{"formula": "CaLa4Ag5", "sg": "P4/mmm", "case": "(110) surface, 10.5 Å film", "xc": "DFT (PBEsol)", "surface energy [J/m²]": 0.80}
{"formula": "Rh8Pt", "sg": "I4/mmm", "case": "(110) surface, 11.4 Å film", "xc": "DFT-LDA", "remark": "doubtful: it includes the strain energy of another functional's geometry", "surface energy [J/m²]": 3.08}
{"formula": "HfZrCGe", "sg": "P-6m2, No. 187", "case": "neutral carbon-site vacancy (V_C), 32-atom simulation cell", "xc": "r2SCAN meta-GGA", "density of states within about 0.4 eV of the Fermi level [states/eV per atom]": 0.420}
{"formula": "PdAl3", "sg": "Pnma", "xc": "r²SCAN+D3(BJ)", "formation energy [eV per atom]": -0.47}
{"formula": "SnGe15", "sg": "Amm2, No. 38", "case": "neutral germanium-site vacancy (V_Ge) (site 4 of 11), supercell of 32 atoms, under tin-rich conditions", "xc": "DFT (PBEsol)", "remark": "doubtful", "formation energy [eV]": 2.19}
{"formula": "In7AlAs5Sb3", "sg": "Pm", "case": "P substituting for Sb (site 1 of 3), 1 in 6", "xc": "r2SCAN meta-GGA", "substitution energy [eV]": -0.14}
{"formula": "Y2Ga3Al3", "sg": "R-3m", "case": "neutral Y-on-Ga antisite, 32-atom cell", "xc": "HISS", "density of states within about 0.4 eV of the Fermi level [states/eV per atom]": 0.298}
{"formula": "barium dibromide", "sg": "P31m, No. 157", "case": "neutral bromine-site vacancy (V_Br) (11-fold site), 27-atom simulation cell", "xc": "r2SCAN meta-GGA", "mean outward shift of the defect site's first shell of neighbours [Å]": -0.013, "largest shift of a host atom [Å]": 0.102}